DFT results

SrCd₂O₃ (space group Cmmm, No. 65), on the lattice of SrCu2O3
functional: CHGNet 0.3.0 (machine-learned potential)
remark: without LO-TO splitting
top optical phonon: 763 cm⁻¹

ScIrGa₂ (space group Cmcm, No. 63), at 6 GPa
functional: HSE06 hybrid DFT
lowest optical phonon at the zone centre (negative if imaginary): 67.42 cm⁻¹

Hg₂Cd₂Se₃Te (space group Pm, No. 6), -0.75% biaxial strain in the (100) plane
functional: r2SCAN meta-GGA
volume: 30 Å³ per atom

Cu2Sb-type manganese aluminum germanide
functional: DFT-LDA
density of states within about 0.2 eV of the Fermi level: 0.560 states/eV per atom
spin polarisation near the Fermi level: -16.44 %
largest spin moment on one atom: 2.029 μB
observed: ordered moment 1.7 μB (Cu2Sb type, for Mn, M(I) site)